According to HSE, carbon replacing oxygen in monoclinic HfO2 (3-fold Hf-coordinated O site, mean distance 2.08 Å, total magnetic moment 0 μB for q = +2 and 1 μB for q = +1, metastable configuration for q = +2) (remark: one charge is never the lowest (negative U); the spin is unsure; a lower electronic state was found; such barriers missed their lab check, and real ones can be far lower) has an electron capture barrier Eb (classical, CCD, initial charge state q = +2) of 0.73 eV and a Marcus electron-capture barrier, q = +2 of 0.60 eV.